Computed values

| formula | symmetry | case | method | remark | result | measured |
|---|---|---|---|---|---|---|
| HgZn3S4 (mercury zinc sulfide) | P-43m | point defect Cl_S, 12.5% Cl | LMBJ | - | calculated largest Eg near the Fermi energy 2.273 eV; calculated gap between the highest occupied and lowest unoccupied levels 0.000 eV | - |
| GeSi7 | P2/c | - | HSE06 | - | calculated largest Eg near the Fermi energy 1.119 eV; calculated gap between the highest occupied and lowest unoccupied levels 1.119 eV | - |
| cubic V2HfO7 | Pa-3 | - | HSE06+SOC | - | calculated largest Eg near the Fermi energy 4.080 eV; calculated gap between the highest occupied and lowest unoccupied levels 4.080 eV | - |
| GeS2 | Fdd2 | point defect Bi_Ge (site 1 of 2), 1 in 12 | HSE06 | - | calculated largest Eg near the Fermi energy 1.827 eV; calculated gap between the highest occupied and lowest unoccupied levels 1.026 eV; net μ_spin per cell 1 Bohr magnetons; largest local magnetic moment (spin contribution) 0.228 Bohr magnetons | undoped GeS2 (phase not stated): band gap 3.4 eV |
| H8Mn4P4SO19 | P1 | - | HSE06 | not the ground state | calculated largest Eg near the Fermi energy 2.518 eV; calculated gap between the highest occupied and lowest unoccupied levels 2.518 eV; largest local magnetic moment (spin contribution) 3.557 Bohr magnetons | - |
| K2PbHfSe4 | P2/m | Nb substituting for Hf, 1 in 4 | PBEsol | - | calculated largest Eg near the Fermi energy 0.294 eV; calculated gap between the highest occupied and lowest unoccupied levels 0.294 eV | - |
| CaCsN3O6 | R3 | point defect Cs_i[0], 44-atom cell | HSE06 | - | calculated largest Eg near the Fermi energy 3.789 eV; calculated gap between the highest occupied and lowest unoccupied levels 0.000 eV; net μ_spin per cell 1 Bohr magnetons; largest local magnetic moment (spin contribution) 0.083 Bohr magnetons | - |
| SnCsFBr2 | P-1 | point defect V_Br[0] (site 1 of 2), 30-atom cell | r2SCAN+rVV10 | - | calculated largest Eg near the Fermi energy 1.776 eV; calculated gap between the highest occupied and lowest unoccupied levels 1.046 eV | - |
| stannite HgCu2SiTe4 | I-42m | point defect Ag_Cu, 1 in 8 | HSE06 | - | calculated largest Eg near the Fermi energy 0.785 eV; calculated gap between the highest occupied and lowest unoccupied levels 0.785 eV | - |
| MgZnSe2 (magnesium zinc selenide) | Cm | point defect V_Mg[0] (site 2 of 4), 32-atom cell | HSE06 | - | calculated largest Eg near the Fermi energy 1.866 eV; calculated gap between the highest occupied and lowest unoccupied levels 0.052 eV; net μ_spin per cell 2 Bohr magnetons; largest local magnetic moment (spin contribution) 0.353 Bohr magnetons | - |
| Ga8Te3Se3S2 | Cm | neutral Ga vacancy (site 5 of 8), 32-atom cell | CAM-B3LYP | - | calculated largest Eg near the Fermi energy 1.332 eV; calculated gap between the highest occupied and lowest unoccupied levels 0.000 eV | - |
| SnSiGe2 | Pm | - | HISS | - | calculated largest Eg near the Fermi energy 0.285 eV; calculated gap between the highest occupied and lowest unoccupied levels 0.285 eV | - |
| KO2Cl | Cmcm | Se substituting for Cl, 1 in 8 | r2SCAN0 | - | calculated largest Eg near the Fermi energy 3.232 eV; calculated gap between the highest occupied and lowest unoccupied levels 3.232 eV; net μ_spin per cell 1 Bohr magnetons; largest local magnetic moment (spin contribution) 0.338 Bohr magnetons | - |
| GdSiO | C2/m | neutral O interstitial, 24-atom cell | HSE06 | - | calculated largest Eg near the Fermi energy 1.097 eV; calculated gap between the highest occupied and lowest unoccupied levels 1.097 eV; net μ_spin per cell 0.000 Bohr magnetons; largest local magnetic moment (spin contribution) 6.930 Bohr magnetons | - |
| Bi3PS3 | P21/m | - | PBEsol | - | calculated largest Eg near the Fermi energy 0.270 eV; calculated gap between the highest occupied and lowest unoccupied levels 0.270 eV | - |
| Zn3BeSeTe3 | Cm | point defect V_Se[0], 32-atom cell | DD-r2SCANH | - | calculated largest Eg near the Fermi energy 2.277 eV; calculated gap between the highest occupied and lowest unoccupied levels 2.277 eV | - |
| NaGaTe2 | I-42d | Si substituting for Ga, 1 in 8 | r2SCANh | - | calculated largest Eg near the Fermi energy 1.319 eV; calculated gap between the highest occupied and lowest unoccupied levels 0.622 eV; net μ_spin per cell 1 Bohr magnetons; largest local magnetic moment (spin contribution) 0.158 Bohr magnetons | - |
| Mg5Zn3O8 (magnesium zinc oxide) | I4/mmm | point defect Al_Mg (site 2 of 2), 1 in 10 | r2SCAN+D3(BJ)-ATM | - | calculated largest Eg near the Fermi energy 2.412 eV; calculated gap between the highest occupied and lowest unoccupied levels 0.000 eV | - |
| LiZn2GaO4 | I-42m | Ag substituting for Zn, 1 in 8 | PBEsol | - | calculated largest Eg near the Fermi energy 1.143 eV; calculated gap between the highest occupied and lowest unoccupied levels 0.000 eV | - |
| Ca7CuPt2O12 (calcium copper platinum oxide) | C2 | point defect Bi_Pt, 1 in 4 | HSE06 | doubtful: the cell isn't fully relaxed | calculated largest Eg near the Fermi energy 2.612 eV; calculated gap between the highest occupied and lowest unoccupied levels 2.612 eV; net μ_spin per cell 1 Bohr magnetons; largest local magnetic moment (spin contribution) 0.707 Bohr magnetons | - |
| Ag2Cr2O7 (silver chromium oxide) | C2/m | point defect Ca_Ag, 1 in 6 | HSE06 | - | calculated largest Eg near the Fermi energy 1.129 eV; calculated gap between the highest occupied and lowest unoccupied levels 0.000 eV; net μ_spin per cell 1 Bohr magnetons; largest local magnetic moment (spin contribution) 0.418 Bohr magnetons | - |
| CsFeF4 (cesium iron fluoride) | Pbcm | - | HSE06 | not the ground state | calculated largest Eg near the Fermi energy 3.676 eV; calculated gap between the highest occupied and lowest unoccupied levels 3.676 eV; largest local magnetic moment (spin contribution) 4.375 Bohr magnetons | - |
| ZnCd3Se2Te2 | Pm | point defect Cu_Cd (site 2 of 3), 1 in 12 | LDA | - | calculated largest Eg near the Fermi energy 0.310 eV; calculated gap between the highest occupied and lowest unoccupied levels 0.000 eV | - |
| CaB2O4 | P1 | neutral B vacancy (3-fold site), 28-atom cell | DD-RSH-CAM | - | calculated largest Eg near the Fermi energy 7.060 eV; calculated gap between the highest occupied and lowest unoccupied levels 7.060 eV; net μ_spin per cell 1 Bohr magnetons; largest local magnetic moment (spin contribution) 0.779 Bohr magnetons | - |